DFT results

Al4Ni2Ru3Nb (space group Amm2, orthorhombic), (010) slab, 8.4 Å thin film
functional: HISS
remark: doubtful: it includes the strain energy of another functional's geometry
γ_surf: 2.43 J/m^2